Computed values

a free-standing (010) film of 6 cation layers cut from antipolar orthorhombic (Pbca) Hf0.5Zr0.5O2, indexed on a 10.0 × 5.2 × 5.1 Å cell, Hf and Zr in alternate planes, with 5 H2O taken up on each face per 51 Å² cell by r²SCAN+rVV10 (remark: not checked against measurements; some molecules are loosely bound and turn easily; sensitive to the arrangement of H) => average nearest-neighbour bond length in cation plane 1 starting from the higher-vacuum-level face 2.139 angstrom, average nearest-neighbour bond length in cation plane 2 starting from the higher-vacuum-level face 2.142 angstrom, average nearest-neighbour bond length in cation plane 3 starting from the higher-vacuum-level face 2.142 angstrom, average nearest-neighbour bond length in cation plane 4 starting from the higher-vacuum-level face 2.142 angstrom, average nearest-neighbour bond length in cation plane 5 starting from the higher-vacuum-level face 2.142 angstrom, average nearest-neighbour bond length in cation plane 6 starting from the higher-vacuum-level face 2.138 angstrom
vacuum-separated HfO2 (111) slab containing 6 cation planes and constructed from the non-centrosymmetric orthorhombic structure (space group Pca2_1), polar axis c, 1×2 cell, with 2 × (OH⁻ added on the positive face and H⁺ added on the negative face) per 90 Å² cell by r²SCAN+rVV10 (remark: not checked against measurements) => bond length averaged over cation layer 1 counting inward from the face toward which the polarization points 2.138 angstrom, bond length averaged over cation layer 2 counting inward from the face toward which the polarization points 2.131 angstrom, bond length averaged over cation layer 3 counting inward from the face toward which the polarization points 2.132 angstrom, bond length averaged over cation layer 4 counting inward from the face toward which the polarization points 2.131 angstrom, bond length averaged over cation layer 5 counting inward from the face toward which the polarization points 2.130 angstrom, bond length averaged over cation layer 6 counting inward from the face toward which the polarization points 2.110 angstrom
vacuum-separated ZrO2 (101) slab containing 3 cation planes and constructed from the non-centrosymmetric orthorhombic structure (space group Pca2_1), polar axis c, bare, faces named by its polarization as cut by r²SCAN+rVV10 (remark: not checked against measurements; the film left that phase as it relaxed, and what it became depends on the search) => bond length averaged over cation layer 1 counting inward from the face toward which the polarization points 2.066 angstrom, bond length averaged over cation layer 2 counting inward from the face toward which the polarization points 2.100 angstrom, bond length averaged over cation layer 3 counting inward from the face toward which the polarization points 2.066 angstrom
freestanding (001)-oriented rutile TiO2 (P42/mnm) film 10 cation layers thick, 2×2 cell, with 2 H2O taken up on each face per 84 Å² cell by r²SCAN+rVV10 (remark: not checked against measurements) => mean cation–anion bond length in cation layer 1 (numbered from the surface, average of the two faces) 1.848 angstrom, mean cation–anion bond length in cation layer 2 (numbered from the surface, average of the two faces) 1.886 angstrom, mean cation–anion bond length in cation layer 3 (numbered from the surface, average of the two faces) 1.938 angstrom, mean cation–anion bond length in cation layer 4 (numbered from the surface, average of the two faces) 1.942 angstrom, mean cation–anion bond length in cation layer 5 (numbered from the surface, average of the two faces) 1.947 angstrom
isolated GaN(0001) slab of 10 cation planes built from the P6_3mc wurtzite phase, 2×2 cell, with 3 × (F⁻ added on the positive face and H⁺ added on the negative face) per 35 Å² cell by r²SCAN+rVV10 (remark: not checked against measurements) => bond length averaged over cation layer 1 counting inward from the face toward which the polarization points 1.981 angstrom, bond length averaged over cation layer 2 counting inward from the face toward which the polarization points 1.950 angstrom, bond length averaged over cation layer 3 counting inward from the face toward which the polarization points 1.949 angstrom, bond length averaged over cation layer 4 counting inward from the face toward which the polarization points 1.949 angstrom, bond length averaged over cation layer 5 counting inward from the face toward which the polarization points 1.949 angstrom, bond length averaged over cation layer 6 counting inward from the face toward which the polarization points 1.948 angstrom
freestanding (10-10)-oriented α-Al2O3 (corundum structure, R-3c) film 12 cation layers thick, indexed on a 4.8 × 4.8 × 13.0 Å cell, in-plane lattice relaxed, with areas as cut, bare by r²SCAN+rVV10 (remark: not checked against measurements) => mean cation–anion bond length in cation layer 1 (numbered from the surface, average of the two faces) 1.801 angstrom, mean cation–anion bond length in cation layer 2 (numbered from the surface, average of the two faces) 1.873 angstrom, mean cation–anion bond length in cation layer 3 (numbered from the surface, average of the two faces) 1.882 angstrom, mean cation–anion bond length in cation layer 4 (numbered from the surface, average of the two faces) 1.888 angstrom, mean cation–anion bond length in cation layer 5 (numbered from the surface, average of the two faces) 1.893 angstrom, mean cation–anion bond length in cation layer 6 (numbered from the surface, average of the two faces) 1.891 angstrom
free-standing β-Ga2O3 (010) slab (C2/m phase) with 10 cation layers, indexed on a 12.2 × 3.0 × 5.8 Å cell, with 10 H2O taken up on each face per 69 Å² cell by r²SCAN+rVV10 (remark: not checked against measurements) => mean cation–anion bond length in cation layer 1 (numbered from the surface, average of the two faces) 1.920 angstrom, mean cation–anion bond length in cation layer 2 (numbered from the surface, average of the two faces) 1.927 angstrom, mean cation–anion bond length in cation layer 3 (numbered from the surface, average of the two faces) 1.930 angstrom, mean cation–anion bond length in cation layer 4 (numbered from the surface, average of the two faces) 1.930 angstrom, mean cation–anion bond length in cation layer 5 (numbered from the surface, average of the two faces) 1.930 angstrom
isolated ZnO(10-10) slab of 6 cation planes built from the P6_3mc wurtzite phase, in-plane lattice relaxed, with areas as cut, bare by r²SCAN+rVV10 (remark: not checked against measurements) => mean cation–anion bond length in cation layer 1 (numbered from the surface, average of the two faces) 1.926 angstrom, mean cation–anion bond length in cation layer 2 (numbered from the surface, average of the two faces) 1.973 angstrom, mean cation–anion bond length in cation layer 3 (numbered from the surface, average of the two faces) 1.973 angstrom